DFT results

WC run on Ca2SrAsBr3 in P4/mmm (remark: doubtful: it includes the strain energy of another functional's geometry) finished: formation energy referenced to the Pm-3m phases of Ca3AsBr3 and Sr3AsBr3 = 17.03 meV atom⁻¹